DFT results

Ge(110):H (1 ML H on the top Ge atoms) after adsorption of 8.8 O per nm², reaction O(g) → O(surface), 1.36 nm² surface cell; rev-vdW-DF2//r2SCAN+rVV10 (remark: r2SCAN+rVV10 missed its lab check on metals); average reaction energy from zero to this coverage -5.80 eV